DFT-PBEsol gives GeHf5N8 in Pm an atomic volume of 15.0 Å^3/atom. DFT-PBEsol predicts that BaPbSn2O6 in Amm2, No. 38 has an atomic volume of 13.9 Å^3/atom. DFT-PBE gives LiInO2 (lithium indium oxide) in Cmmm, No. 65 an atomic volume of 13.7 Å^3/atom. DFT-PBEsol gives Hf2ZrSnO8 in Pmm2, No. 25 an atomic volume of 11.1 Å^3/atom. PET-OMAD-S (machine-learned potential) predicts that SrTiPt2Ga2 in Imm2 (at 0.5 GPa) has an atomic volume of 18.9 Å^3/atom. DFT-r2SCAN gives Y3Pd4 in R-3 an atomic volume of 20.6 Å^3/atom. DFT-PBE predicts that ordered Cd0.25Zn0.75O in Amm2, No. 38 (+4.5% biaxial strain in the (001) plane) has an atomic volume of 13.6 Å^3/atom. DFT-PBE predicts that CuAu-ordered In0.5Ga0.5Sb in P-4m2, No. 115 has an atomic volume of 33.2 Å^3/atom.